Calculated properties

Tl3La2PmS6 [C2/m]
functional: r2SCAN+rVV10
closest Pm–S contact distance: 2.83 Å
closest La–S contact distance: 2.89 Å
closest Tl–S contact distance: 3.23 Å

Co9Te16 [P2/m]
functional: DFT (r2SCAN)
closest Co–Te contact distance: 2.53 Å

Zn4Al3 [C2/m]
functional: DFT (r2SCAN)
closest Zn–Al contact distance: 2.58 Å
nearest-neighbour Zn–Zn distance: 2.61 Å

W3Mo2Cr [Cmmm]
functional: DFT (r2SCAN)
closest W–Cr contact distance: 2.64 Å
closest W–Mo contact distance: 2.68 Å

W2Mo13 [P-1]
functional: DFT (r2SCAN)
nearest-neighbour Mo–Mo distance: 2.72 Å
closest W–Mo contact distance: 2.73 Å

MnSi3P3 [P21]
functional: DFT (r2SCAN)
closest Si–P contact distance: 2.24 Å
closest Mn–P contact distance: 2.28 Å
closest Mn–Si contact distance: 2.32 Å

RaGa2Po4 [I422]
functional: r2SCAN+rVV10
closest Ga–Po contact distance: 2.74 Å
closest Ra–Po contact distance: 3.71 Å

Mn6CN2 [P-31m]
functional: DFT (r2SCAN)
closest Mn–C contact distance: 2.02 Å
closest Mn–N contact distance: 2.02 Å